Simulation summary

## IrCu3 in R-3m, (11-20) surface, 5.2 Å film
r2SCAN+SOC results
work function: 4.66 eV

## Ge1 Si5 Sn6 in Pm, Sb_Sn (site 3 of 6), 1 in every 12 substituted
GGA-PBEsol results
density of states within about 0.4 eV of the Fermi level: 0.217 states/eV per atom

## Gd1 Pt1 Si1, (110) film, about 7 Å thick, with nickel in place of the outermost platinum
HSEsol results
density of states within about 0.2 eV of the Fermi level: 0.401 states/eV per atom
spin polarisation near the Fermi level: 16.17 %
largest spin moment on one atom: 7.161 μB

## Ca1 Sr2(110) in I4/mmm, 5.8-Å-thick slab
HSE results
theoretical band gap: 0.00 eV

## Ga1 Ge1 La1 Pd2 in P4/nmm, neutral C_i, 30-atom supercell, referenced to the pure elements
optB88-vdW results
remark: doubtful: it includes the strain energy of another functional's geometry
formation energy: 2.52 eV

## Cl1 F2 K1 in R-3m, Br_Cl, 1 in every 8 substituted
AM05 results
remark: doubtful: it includes the strain energy of another functional's geometry
substitution energy: -0.37 eV

## Bi4 Ca2 Ga1 in I4/mmm
r2SCAN+SOC results
remark: doubtful
density of states within about 0.4 eV of the Fermi level: 0.402 states/eV per atom

## Co2 Pt1(100) in C2/m, 3.9-Å-thick slab
GGA-PBEsol results
density of states within about 0.2 eV of the Fermi level: 1.284 states/eV per atom
spin polarisation near the Fermi level: -77.99 %
largest spin moment on one atom: 2.020 μB

## Au1 Sn1(001) in Pnma, 8.3-Å-thick slab
GGA-PBEsol results
mean distance to the nearest neighbour: 2.780 Å
distance between the film's outermost nuclei: 5.934 Å
shortest distance between two atoms: 2.753 Å

## In3AsS3 in P1, Si substituting for As, 1 in 4
r²SCAN results
theoretical widest gap near the Fermi level: 0.646 eV
theoretical gap between filled and empty levels: 0.000 eV

## Ge1 Ti2(001) in P4/nmm, 14.2-Å-thick slab
r2SCAN+SOC results
remark: doubtful: it includes the strain energy of another functional's geometry
surface energy: 1.57 J/m2

## Ba2 Br6 Sr1 in P31m, neutral Sr_i, 27-atom supercell, referenced to the pure elements
LAK results
remark: doubtful: it includes the strain energy of another functional's geometry
formation energy: 2.80 eV